crystal & space group & case & functional & mean electron mass by G0W0 [mₑ] \\
\hline
HfPd₂S₆ & No. 166 & start: HSE06, carriers: electrons & G0W0@HSE06, with spin-orbit coupling where it matters, averaged at 300 K, over all directions & 0.57 \\
K₂Pd₃Te₄ & No. 70 & start: r²SCAN, carriers: electrons & G0W0@r2SCAN, with spin-orbit coupling where it matters, averaged at 300 K, over all directions & 0.55 \\
NaS₂Sc & No. 166 & - & G0W0@r2SCAN, with spin-orbit coupling where it matters, averaged at 300 K, over all directions & 0.70 \\
TlYSe4 & I4/mcm & start: r²SCAN, carriers: electrons & G0W0@r2SCAN, with spin-orbit coupling where it matters, averaged at 300 K, over all directions & 0.42 \\